Computed values

1. K$_2$RbAg$_3$O$_6$ [#10]: RPA@r²SCAN RbAgO$_2$–KAgO$_2$ mixing energy (Pmmm endmembers as reference) 3.474 meV/atom